GaAlBi2 [P3m1], +3% biaxial strain in the (0001) plane, other dimensions held; PBEsol+D3(BJ) (remark: doubtful); density of electronic states g(E) within roughly 0.2 eV on either side of the Fermi level 0.054 states/eV per atom
Fe₂Co₃Ni₂ [I4mm], +2.4% uniaxial strain along [110]; PBE; density of electronic states g(E) within roughly 0.2 eV on either side of the Fermi level 0.983 states/eV per atom; spin polarisation near the Fermi level -60.93 %; largest atomic spin magnetic moment 2.547 Bohr magnetons; strain energy per atom 1.796 meV per atom; stress along the uniaxial loading direction (positive for tension) 2.157 GPa
B1 HfN; PBE; density of electronic states g(E) within roughly 0.2 eV on either side of the Fermi level 0.313 states/eV per atom; mean Fermi speed 10.66 10⁵ m/s
RuNbO₄ [Cmmm]; PBE; density of electronic states g(E) within roughly 0.2 eV on either side of the Fermi level 0.566 states/eV per atom; spin polarisation near the Fermi level -44.76 %; largest atomic spin magnetic moment 0.624 Bohr magnetons
LaYTe6 [Amm2], -0.5% biaxial strain in the (001) plane; PBE+D3(BJ); density of electronic states g(E) within roughly 0.2 eV on either side of the Fermi level 0.239 states/eV per atom; strain energy per atom 0.598 meV per atom; average of the two in-plane principal stresses (tension taken as positive) -0.763 GPa
TiTaAl₂ [Pmmm], at 1.5 GPa; PBE; density of electronic states g(E) within roughly 0.2 eV on either side of the Fermi level 0.646 states/eV per atom; mean Fermi speed 4.107 10⁵ m/s
Cu₆SnSb [Pmm2], +3% uniaxial strain along [001], other dimensions held; PBE+D3; density of electronic states g(E) within roughly 0.2 eV on either side of the Fermi level 0.220 states/eV per atom; stress along the uniaxial loading direction (positive for tension) 4.024 GPa
SnC₃ [Pmm2]; revPBE+D3(BJ); density of electronic states g(E) within roughly 0.2 eV on either side of the Fermi level 0.133 states/eV per atom
WC-type NbN [P-6m2], +1.5% biaxial strain in the (11-20) plane, other dimensions held; PBE; density of electronic states g(E) within roughly 0.2 eV on either side of the Fermi level 0.103 states/eV per atom; strain energy per atom 11.41 meV per atom; average of the two in-plane principal stresses (tension taken as positive) 11.13 GPa
IrCuAl2 [P4/mmm]; vdW-DF; density of electronic states g(E) within roughly 0.2 eV on either side of the Fermi level 0.269 states/eV per atom; mean Fermi speed 7.133 10⁵ m/s
Au₃AgIn [P3m1]; PBE+D3; density of electronic states g(E) within roughly 0.2 eV on either side of the Fermi level 0.329 states/eV per atom
TaMoSe2Te2 [P-6m2]; PBE+D3(BJ); density of electronic states g(E) within roughly 0.2 eV on either side of the Fermi level 0.840 states/eV per atom
corundum-type Ti₂O₃, +1.5% uniaxial strain along [0001]; PBEsol (remark: doubtful); density of electronic states g(E) within roughly 0.2 eV on either side of the Fermi level 0.447 states/eV per atom
TiN [Fm-3m], on the lattice of ZrN; BLYP; density of electronic states g(E) within roughly 0.2 eV on either side of the Fermi level 0.671 states/eV per atom; mean Fermi speed 4.830 10⁵ m/s
Ag6InSi [P4/mmm]; PBEsol; density of electronic states g(E) within roughly 0.2 eV on either side of the Fermi level 0.272 states/eV per atom
W₃PtSi₅ [Imm2], on the lattice of W3GeSi5; PBE; density of electronic states g(E) within roughly 0.2 eV on either side of the Fermi level 0.567 states/eV per atom